Calculated properties

PET-OMat-S+D3(BJ) (machine-learned potential) gives YScGaN3 in P3m1 (+0.75% biaxial strain in the (0001) plane) an E_strain of 1.772 meV per atom and a half-trace of the in-plane stress tensor (compression negative) of 3.116 GPa. GGA-PBE predicts that La₃YO₆ in R3̄ ((0001) plane strained biaxially by -1%) has an E_strain of 1.811 meV per atom and a half-trace of the in-plane stress tensor (compression negative) of -1.553 GPa. GGA-PBEsol predicts that Pd₃Nb₂Se₈ in Pbam ((001) plane strained biaxially by -1%) has an E_strain of 0.770 meV per atom and a half-trace of the in-plane stress tensor (compression negative) of -0.481 GPa. GFN1-xTB (tight binding) gives Sn₅SiGe₆ in P31m (+2% (0001) biaxial strain, out-of-plane dimension fixed) an E_strain of 10.04 meV per atom and a half-trace of the in-plane stress tensor (compression negative) of 2.826 GPa. GGA-PBE predicts that Ba₂ZrTiO₆ in Amm2 ((100) plane strained biaxially by +1%) has an E_strain of 1.752 meV per atom and a half-trace of the in-plane stress tensor (compression negative) of 1.910 GPa. MEAM (force field) gives Pt2Mo-type VNi2 in Immm (-1% biaxial strain in the (100) plane) (remark: doubtful: it relaxed to a cell whose proportions differ from the given one's by over 8%) an E_strain of 3.072 meV per atom and a half-trace of the in-plane stress tensor (compression negative) of -4.069 GPa. GGA-PBEsol predicts that PdNiGe2 in Pmn21 (+2.4% uniaxial strain along [010], other dimensions held) (remark: doubtful) has an E_strain of 5.175 meV per atom. PET-MAD-S 1.6 (machine-learned potential) gives PtNiGeSi in Pm ((001) plane strained biaxially by +2.4%) an E_strain of 10.89 meV per atom and a half-trace of the in-plane stress tensor (compression negative) of 4.847 GPa. PET-OMat-S (machine-learned potential) gives Zr₃Ti₃Hg₂ in R32 (+2% (101̄0) biaxial strain, out-of-plane dimension fixed) an E_strain of 11.89 meV per atom and a half-trace of the in-plane stress tensor (compression negative) of 4.555 GPa. GGA-PBEsol gives antifluorite potassium oxide (uniaxial strain ε = -1.6% along [111]) an E_strain of 0.475 meV per atom and a longitudinal stress in uniaxial tension (+) or compression (−) of -0.416 GPa. EAM (force field) gives CoPd₂Ni₃ in Amm2 ((001) plane strained biaxially by -2.4%) an E_strain of 6.852 meV per atom and a half-trace of the in-plane stress tensor (compression negative) of -3.965 GPa. GGA-PBEsol gives Cs₆ZnSnS₆ in Cm ((100) plane strained biaxially by +2.4%) an E_strain of 2.935 meV per atom and a half-trace of the in-plane stress tensor (compression negative) of 0.561 GPa. r²SCAN gives In5P3As2 in Cm (-1% uniaxial strain along [001]) an E_strain of 0.882 meV per atom and a longitudinal stress in uniaxial tension (+) or compression (−) of -1.050 GPa. PET-OMat-S+D3(BJ) (machine-learned potential) gives In3Ga5Te3Se5 in P3m1 (-1.5% biaxial strain in the (0001) plane) an E_strain of 3.132 meV per atom and a half-trace of the in-plane stress tensor (compression negative) of -1.227 GPa. GGA-PBEsol gives BiCu₃S₃ in R3̄ (+1.6% (0001) biaxial strain, out-of-plane dimension fixed) an E_strain of 4.457 meV per atom and a half-trace of the in-plane stress tensor (compression negative) of 2.529 GPa. GFN1-xTB (tight binding) gives In3PAs2 in Pmm2 (-1% biaxial strain in the (001) plane) an E_strain of 0.966 meV per atom and a half-trace of the in-plane stress tensor (compression negative) of -0.560 GPa. r2SCAN+rVV10 predicts that HfGe2SiO8 in Pm (+1.6% biaxial strain in the (001) plane, other dimensions held) (remark: doubtful: it includes the strain energy of another functional's geometry) has an E_strain of 15.24 meV per atom. PET-OMAD-S (machine-learned potential) predicts that AlGa₃O₆ in R3 ((0001) plane strained biaxially by -1%) has an E_strain of 2.744 meV per atom and a half-trace of the in-plane stress tensor (compression negative) of -4.740 GPa. DFT-LDA predicts that Ge₂As₂Te₅ in P3̄m1 (-3% (0001) biaxial strain, out-of-plane dimension fixed) has an E_strain of 20.65 meV per atom and a half-trace of the in-plane stress tensor (compression negative) of -3.958 GPa. GGA-PBEsol predicts that SnSi₃ in P3m1 (uniaxial strain ε = +3.6% along [11̄00]) has an E_strain of 10.40 meV per atom and a longitudinal stress in uniaxial tension (+) or compression (−) of 3.840 GPa. PBE+D3(BJ) predicts that cadmium chloride in R3̄m ((0001) plane strained biaxially by +3%) has an E_strain of 8.657 meV per atom and a half-trace of the in-plane stress tensor (compression negative) of 1.785 GPa. GGA-PBEsol predicts that SiSn in P63mc (+2% uniaxial strain along [1-100]) has an E_strain of 3.230 meV per atom and a longitudinal stress in uniaxial tension (+) or compression (−) of 1.914 GPa. GGA-PBEsol predicts that ideal β-cristobalite silica (uniaxial strain ε = -1.2% along [111]) has an E_strain of 1.606 meV per atom and a longitudinal stress in uniaxial tension (+) or compression (−) of -2.433 GPa. PET-OMat-S (machine-learned potential) predicts that HfWTi₂O₈ in C222 ((001) plane strained biaxially by +3%) has an E_strain of 12.41 meV per atom and a half-trace of the in-plane stress tensor (compression negative) of 5.197 GPa. rigid-ion Morse (force field) gives CaSc₂Si₂O₈ in P3̄c1 ((0001) plane strained biaxially by -0.8%) an E_strain of 1.009 meV per atom and a half-trace of the in-plane stress tensor (compression negative) of -1.374 GPa. MACE-MPA-0 (machine-learned potential) predicts that titanium dioxide(B) in C2/m ((100) plane strained biaxially by -0.75%) has an E_strain of 1.083 meV per atom and a half-trace of the in-plane stress tensor (compression negative) of -1.902 GPa. PBE+D3(BJ) gives Al3P2As in P3m1 (+1% uniaxial strain along [0001]) an E_strain of 0.956 meV per atom and a longitudinal stress in uniaxial tension (+) or compression (−) of 1.455 GPa. PET-OMAD-S (machine-learned potential) gives SnSi₂Ge₃ in P3m1 (uniaxial strain ε = +2.4% along [11̄00]) an E_strain of 3.764 meV per atom and a longitudinal stress in uniaxial tension (+) or compression (−) of 2.132 GPa. SevenNet-l3i5+D3(BJ) (machine-learned potential) predicts that GaAl6N7 in R3m (+1% biaxial strain in the (0001) plane, other dimensions held) has an E_strain of 3.405 meV per atom and a half-trace of the in-plane stress tensor (compression negative) of 5.035 GPa. EAM (force field) predicts that CoPd in Cmmm (uniaxial strain ε = -2% along [001]) has an E_strain of 1.284 meV per atom and a longitudinal stress in uniaxial tension (+) or compression (−) of -1.482 GPa. SevenNet-0 (machine-learned potential) predicts that NaCdSb in Pnma ((100) plane strained biaxially by +2.4%) has an E_strain of 4.357 meV per atom and a half-trace of the in-plane stress tensor (compression negative) of 1.056 GPa. PET-OMAD-S (machine-learned potential) gives SnCdSe2 in P4/mmm (-2.4% uniaxial strain along [001]) an E_strain of 5.492 meV per atom and a longitudinal stress in uniaxial tension (+) or compression (−) of -3.120 GPa.